formula	case	method	remark	binding energy (positive if bound) relative to interstitial H 5.7 Å into the amorphous Si3N4 (Fermi level at mid-gap of Al0.25Ga0.75N) [eV]
N dangling bond (two Si back-bonds) carrying added H in the interface region of Si₃N₄ on polar Al₀.₂₅Ga₀.₇₅N	5.4 Å on the a-Si₃N₄ side of interface 1, Al₀.₂₅Ga₀.₇₅N(0001) metal face	DFT (r2SCAN)	one site in one model; a lower structure may be missing; not checked against measurements	2.24